Simulation summary

Crystal  Case  Functional  Remark  Result
(2×1)-reconstructed Ge(100) surface with each dimer atom capped by a single H  ordered monolayer of the alkene C20H40 (Ge-H* + R-CH=CH2 → Ge-CH2CH2R*, R = octadecyl), 3.13 molecules/nm², 1 per cell  optB88-vdW on rev-vdW-DF2 geometries  this kind of calculation missed its lab check; such changes were mostly too negative  ΔΦ (vacuum level shift, no band bending) -0.69 eV
clean InP(110)  etch step *InF + F2(g) → *InF-F + F (on 1 P) (F2 splitting its F-F bond; once the site has reacted with 1 F2), 1.47 nm² surface cell  RPBE//r²SCAN+rVV10  not checked against measurements; a barrierless path may exist; a higher saddle may lie on the way; a lower path may exist; the saddle covers only a later part of the step; the saddle covers only part of the step  Ea,rev 0.01 eV